Relaxed structures from a DFT study of interstitial O in amorphous In-Ga-Zn oxide (In:Ga:Zn = 2:1:1)

They can include metastable forms and reference structures, such as a clean host or a free molecule. Learned potentials proposed many of the starting structures, and made any amorphous part.

A periodic cell (Ga18In36O100Zn18, charge -1, net moment 1 μB), relaxed in HSE06:
172
Lattice="12.9428 0 0 0 12.9428 0 0 0 12.9428" pbc="T T T"
O 8.734 11.638 0.022
O 9.184 3.981 0.126
O 7.014 8.883 0.112
O 1.837 2.69 0.238
O 2.434 12.514 0.439
In 12.39 9.275 0.501
O 10.098 0.964 0.648
O 9.969 8.661 0.648
Zn 5.503 10.073 0.69
In 3.6 1.349 0.79
Zn 6.971 7.127 0.819
O 12.237 2.961 0.93
In 1.488 6.258 0.938
Zn 8.507 9.93 0.903
In 4.917 4.876 1.122
O 3.687 9.509 1.222
O 11.222 11.236 1.266
O 6.101 11.752 1.373
Zn 2.635 11.16 1.79
Ga 8.746 4.549 1.868
Zn 9.373 12.372 1.922
In 7.045 2.053 2.04
Ga 0.914 2.937 1.964
O 10.724 5.215 2.039
O 5.455 6.849 2.005
O 12.366 7.789 2.011
O 0.838 10.29 2.021
In 10.815 2.07 2.21
O 6.764 4.196 2.169
O 8.293 6.382 2.157
In 10.276 7.278 2.213
O 5.015 1.815 2.358
O 0.991 4.763 2.361
Ga 12.389 11.486 2.642
O 2.339 1.996 2.733
O 8.998 2.931 2.759
O 3.709 4.813 2.81
O 2.227 7.13 2.763
O 8.458 10.625 2.819
O 7.802 0.319 2.926
In 4.139 8.185 2.979
Ga 6.76 11.578 3.07
O 0.302 0.034 3.185
Zn 12.102 4.666 3.315
In 0.881 8.677 3.306
O 10.538 0.342 3.434
O 5.49 9.853 3.384
O 3.111 12.129 3.392
O 12.387 2.725 3.504
In 6.526 5.83 3.6
Ga 1.989 0.54 3.815
In 4.104 3.055 3.814
Ga 2.089 5.45 3.786
O 11.739 10.378 3.951
O 10.092 7.798 4.239
O 2.802 9.302 4.461
In 9.637 10.054 4.504
O 5.233 7.191 4.62
In 8.859 0.889 4.678
O 0.08 5.687 4.67
O 6.058 12.092 4.733
In 12.14 0.959 4.844
In 4.174 10.993 4.795
Zn 6.252 8.804 4.865
O 2.561 4.19 5.035
O 5.524 4.407 4.963
O 7.947 5.542 5.193
Zn 11.659 7.286 5.209
O 0.25 8.478 5.238
O 7.311 2.221 5.258
O 1.29 1.192 5.45
Zn 5.821 0.939 5.497
O 4.121 1.82 5.471
O 2.634 6.848 5.488
O 7.981 9.16 5.495
O 8.808 11.914 5.638
Zn 8.74 7.3 5.688
O 10.427 1.698 5.819
Ga 12.446 10.253 5.775
Ga 7.114 3.959 5.864
In 4.347 5.754 6.095
O 12.388 12.149 6.063
Ga 2.081 8.604 6.163
O 10.758 9.808 6.341
O 5.406 9.915 6.315
O 3.175 12.063 6.288
In 2.44 2.735 6.518
Ga 0.221 5.388 6.485
Zn 1.299 12.283 6.516
In 7.188 10.96 6.729
O 1.101 10.141 6.843
O 11.563 6.319 6.892
Zn 10.244 11.543 7.009
O 1.341 6.695 7.275
O 5.956 12.877 7.397
O 0.783 3.968 7.501
O 5.386 6.954 7.473
Ga 10.04 1.686 7.602
O 3.639 4.37 7.57
O 6.818 4.328 7.675
O 8.817 7.499 7.653
O 3.181 8.836 7.717
Ga 4.063 12.832 7.673
Ga 5.003 8.773 7.76
O 8.223 1.783 8.036
O 2.889 1.343 8.065
O 10.42 0.013 8.242
Zn 12.669 7.575 8.215
O 8.72 10.704 8.224
O 10.493 3.285 8.325
In 7.193 6.386 8.349
Zn 2.247 5.375 8.529
Zn 5.105 3.646 8.614
Zn 10.434 6.211 8.569
Ga 9.278 9.003 8.708
Ga 6.851 0.855 8.81
O 6.343 9.306 8.828
O 0.012 1.562 8.921
Zn 8.509 3.551 8.889
O 11.058 8.535 8.913
In 2.09 10.233 8.899
O 3.819 11.549 8.938
In 12.321 3.653 9.237
O 8.873 5.416 9.349
O 0.38 11.424 9.275
O 5.49 1.91 9.398
Ga 1.761 1.461 9.508
O 12.267 5.814 9.455
O 0.858 8.529 9.588
In 11.9 12.928 9.709
Zn 9.09 12.115 9.768
In 12.221 9.831 10.219
O 7.339 12.768 10.246
O 6.671 6.744 10.313
O 1.42 3.083 10.428
O 2.366 5.857 10.356
O 4.674 4.251 10.464
O 10.694 11.209 10.531
O 8.753 8.776 10.552
O 2.317 0.335 10.796
O 10.083 0.723 10.837
O 7.759 3.289 10.768
In 0.516 6.842 10.926
In 6.553 8.995 10.853
In 4.133 12.065 10.901
In 4.766 6.211 11.121
O 2.564 10.641 11.142
O 11.437 3.362 11.212
O 4.548 8.209 11.264
In 5.838 2.505 11.422
In 8.04 5.318 11.353
O 11.762 8.256 11.631
In 2.796 4.058 11.652
O 5.666 10.812 11.691
O 12.708 0.3 11.781
Ga 9.937 8.056 11.776
Ga 1.319 12.063 11.898
In 9.196 2.146 11.992
In 0.097 2.304 12.04
O 4.945 0.606 12.093
O 9.742 6.278 12.073
O 0.046 10.696 12.088
In 2.984 8.992 12.255
In 10.789 12.251 12.399
In 6.873 12.483 12.425
O 0.163 5.46 12.486
O 6.34 5.623 12.617
O 1.295 7.985 12.703
In 11.168 4.794 12.782
O 7.295 1.625 12.913
O 4.448 3.162 12.87
O 3.318 5.725 12.888
